DFT results

trigonal Mg2SbSe3Br (space group P-3m1) / r2SCAN+rVV10 / ΔHf -0.92 eV atom⁻¹
NiAuB (space group P-3m1) / DFT-r2SCAN / ΔHf -0.04 eV atom⁻¹
monoclinic FeTiSnO6 (space group P2_1) / r2SCAN+U+rVV10 / ΔHf -2.16 eV atom⁻¹
triclinic Sc2Mn5 (space group P1) / DFT-r2SCAN / ΔHf -0.10 eV atom⁻¹
Cu2Mo2O5 (space group Pmma) / DFT-r2SCAN / ΔHf -1.56 eV atom⁻¹
hexagonal ScZr3B8 (space group P6/mmm) / DFT-r2SCAN / ΔHf -1.03 eV atom⁻¹
orthorhombic Ba3Ni3As4 (space group Fmmm) / DFT-r2SCAN / ΔHf -0.88 eV atom⁻¹
monoclinic Bi2VTe5 (space group C2/m) / r2SCAN+rVV10 / ΔHf -0.33 eV atom⁻¹
Ni3Fe8TeO18 (space group P3) / r2SCAN+U / ΔHf -1.54 eV atom⁻¹
triclinic BiGeS4 (space group P-1) / r2SCAN+rVV10 / ΔHf -0.28 eV atom⁻¹
hexagonal AlV8N9 (space group P6_3/mmc) / DFT-r2SCAN / ΔHf -1.35 eV atom⁻¹
hexagonal Mg2HfCrC2N2 (space group P6_3/mmc) / DFT-r2SCAN / ΔHf -0.78 eV atom⁻¹
tetragonal MnAlSi2 (space group P4_2/mnm) / DFT-r2SCAN / ΔHf -0.08 eV atom⁻¹
orthorhombic Zr5Si4 (space group Pnma) / DFT-r2SCAN / ΔHf -0.94 eV atom⁻¹; vs experiment: Zr5Si4 (P41212): formation enthalpy = -195.3 kcal/mol (298 K)
monoclinic Ta3Te5 (space group C2/m) / r2SCAN+rVV10 / ΔHf -0.38 eV atom⁻¹
orthorhombic VCr2C (space group Cmcm) / DFT-r2SCAN / ΔHf -0.10 eV atom⁻¹